Calculated properties

Calculations on w-ZnO with a 180° domain wall on (21-30) (an IDB* with a kink every 2½ cells, whose step moves those kinks, at +1% biaxial strain across the polar axis) with r²SCAN+rVV10 yield a mean Zn bond length inside a domain of 1.974 angstrom, an avg. Zn bond length, DW region of 1.973 angstrom and a mean Zn bond length at the transition state for domain-wall motion of 1.981 angstrom.